Calculations on hexagonal TlInSb4 (P6/mmm) with r2SCAN meta-GGA (remark: doubtful) yield a N(E) within ~0.4 eV of EF of 0.432 states/eV per atom. Calculations on Bi substituting for Se (site 5 of 5) in Pt5S3Se5Te2 (P3m1) (20% Bi) with DFT-LDA yield a N(E) within ~0.4 eV of EF of 0.312 states/eV per atom.